transition-state theory on RPBE//r²SCAN+rVV10 predicts that the reaction O-GaEt2* + N2H4 → O-GaEt(NHNH2)* + C2H6 (co-reactant's ligand exchange; following O-H* + GaEt3 → O-GaEt2* + C2H6; the grafted Ga is bonded to one O and one OH of the surface) on α-cristobalite SiO2(101) with 4.9 single silanols per nm² (1.63 nm² cell) (remark: r2SCAN+rVV10 missed its lab check on barriers) has a log10 k for the surface reaction of the adsorbed reactant (k in s⁻¹, 100 °C) of -3.3, a log10 k for the surface reaction of the adsorbed reactant (k in s⁻¹, 200 °C) of 0.1, a log10 k for the surface reaction of the adsorbed reactant (k in s⁻¹, 300 °C) of 2.3 and a log10 k for the surface reaction of the adsorbed reactant (k in s⁻¹, 400 °C) of 3.9.

transition-state theory on r²SCAN+rVV10 predicts that the etch step (*N)2(*NH)SiF + HF(g) + H2O(g) → (*N)2SiF2···*NH2 + H2O(g) (HF adding across the Si-N back bond (to *NH), with H2O as the proton's relay; biaxially strained by -4%) on NH2/NH-terminated β-Si3N4(0001) (6.0 NH2/nm², 6.0 NH/nm²) (1.38 nm² surface cell) (remark: this method missed its lab check on barriers; other bonds change too; the products lie above the transition state) has a log₁₀ of the surface reaction rate constant k (s⁻¹) from the adsorbed state at 25 °C of -12.8, a log₁₀ of the surface reaction rate constant k (s⁻¹) from the adsorbed state at 250 °C of -2.1 and a log₁₀ of the surface reaction rate constant k (s⁻¹) from the adsorbed state at 600 °C of 3.6.